First-principles data

Calculations on ordered Si0.5Ge0.5S2 (P21) with r2SCAN+D3(BJ) yield a harmonic mean of the directional hole effective masses of 1.552 m_e, a largest normal-mode wavenumber at the simulation cell's Brillouin-zone center of 573.3 1/cm and an energy relative to the composition-weighted average of SiS2 and GeS2 in their P21/c forms of 0.472 meV/atom.
Calculations on MgZnGeS4 (I-4) with vdW-DF-cx yield a harmonic mean of the directional hole effective masses of 0.527 m_e.
Calculations on InGa3AlN5 (Imm2) with DFT-PBEsol yield a harmonic mean of the directional hole effective masses of 0.418 m_e, an isotropic shear modulus μ (Hill approximation) of 91.69 GPa, an isotropic Young's modulus in the Voigt–Reuss–Hill (VRH) scheme of 234.8 GPa, a Poisson's ratio νH in the Hill approximation of 0.280 and a HV (empirical estimate) of 13.85 GPa.
Calculations on CdHgZn2Se3Te (P1) with WC (remark: doubtful: the gap is so narrow that the bands may be inverted) yield a harmonic mean of the directional hole effective masses of 0.072 m_e.
With HLE17, we obtain for Pb3Hg2Se5 (R3m) a harmonic mean of the directional hole effective masses of 0.747 m_e.
Calculations on Cd3ZnS2Te2 (R3m) with DFT-r2SCAN yield a harmonic mean of the directional hole effective masses of 0.293 m_e.
With DFT-PBEsol, we obtain for GaNbF6 (Fm-3m) a harmonic mean of the directional hole effective masses of 0.900 m_e, an isotropic shear modulus μ (Hill approximation) of 3.77 GPa, an isotropic Young's modulus in the Voigt–Reuss–Hill (VRH) scheme of 10.59 GPa, a stiffness matrix element C11 of 38.38 GPa and a stiffness matrix element C12 of 8.92 GPa.
With TPSS, we obtain for BeGePAs (Cc) a harmonic mean of the directional hole effective masses of 0.229 m_e.
With WC, we obtain for La2S2Se (Immm) a harmonic mean of the directional hole effective masses of 0.642 m_e.
With AM05, we obtain for ZrSiC2 (P3m1) a harmonic mean of the directional hole effective masses of 0.358 m_e.
With DFT-r2SCAN, we obtain for Al4AsBi3 (Pmm2) (remark: doubtful: the gap is so narrow that the bands may be inverted) a harmonic mean of the directional hole effective masses of 0.273 m_e.
Calculations on NaBiTi2O6 (Pmm2) with vdW-DF (remark: doubtful) yield a harmonic mean of the directional hole effective masses of 1.473 m_e.
With DFT (LDA), we obtain for AgAlP2Se5S (P1) a harmonic mean of the directional hole effective masses of 0.505 m_e.
With N12, we obtain for LiAgSc2Se3Te (P1) (remark: doubtful) a harmonic mean of the directional hole effective masses of 2.611 m_e.
Calculations on AlB2P2As (Imm2) with DFT-r2SCAN yield a harmonic mean of the directional hole effective masses of 0.274 m_e.
Calculations on BaMgBiH (P3m1) with DFT (LDA) yield a harmonic mean of the directional hole effective masses of 0.337 m_e.
Calculations on CsCaCuSe2 (Cmme) with DFT-PBEsol (remark: doubtful) yield a harmonic mean of the directional hole effective masses of 1.729 m_e.
With TASK, we obtain for ordered Sn0.5Ge0.5S (Pm) a harmonic mean of the directional hole effective masses of 0.315 m_e.
With r2SCAN+D3(BJ), we obtain for Hf2Te2Se5S3 (P1) a harmonic mean of the directional hole effective masses of 0.217 m_e, a largest normal-mode wavenumber at the simulation cell's Brillouin-zone center of 298.8 1/cm and an energy relative to the composition-weighted average of HfTeSe4 and HfTeS4 in their C2/m forms of -3.384 meV/atom.
With DFT (LDA), we obtain for strontium nitride fluoride (Sr2NF) (R-3m) (remark: doubtful) a harmonic mean of the directional hole effective masses of 2.403 m_e.
Calculations on Sc2InAlN4 (R-3m) with DFT-r2SCAN yield a harmonic mean of the directional hole effective masses of 0.652 m_e.
With DFT (LDA), we obtain for Ba3Lu2Se6 (I4/mmm) a harmonic mean of the directional hole effective masses of 0.511 m_e.
With r2SCAN+D3(BJ), we obtain for Te4Bi3AsSe2 (Cm) a harmonic mean of the directional hole effective masses of 0.347 m_e.
With TASK, we obtain for LaSeCl (F-43m) (remark: doubtful) a harmonic mean of the directional hole effective masses of 0.956 m_e.